DFT results

HSE06+D3 predicts that Al2InGaSe2S2 [Cm] (remark: doubtful: the cell and its end members may not have kept one structure) has a mixing enthalpy with respect to Cm In3GaSe2S2 and Cm Al3GaSe2S2 of -5.613 meV per atom.